## gaseous V(NtBu)H3, name: (tert-butylimido)trihydridovanadium
ωB97M-V without VV10//ωB97X-D3(BJ) results
remark: not checked against measurements
electronic contribution to the mean static polarizability: 15.3 Å^3